With DFT-PBEsol, we obtain for TaW (Cmmm) (-1.2% (001) biaxial strain) a lattice constant a of 3.166 Å, a lattice constant b of 4.508 Å, a lattice constant c of 4.577 Å, a density of 18.55 g/cm³, a mean distance to the nearest neighbour of 2.754 Å and a shortest distance from Ta to its first shell of neighbours of 2.754 Å.
Calculations on Ba2ScTaO6 (P4/mmm) with PET-OMat-S (machine-learned potential) yield a volume of 14.4 Å³/atom.